{"formula": "ordered Sn0.375Ge0.625", "sg": "I-42m, #121", "xc": "PBEsol", "remark": "doubtful: the cell and its end members may not have kept one structure", "energy of mixing from Sn and Ge in the I41/amd structure [meV/atom]": 33.27}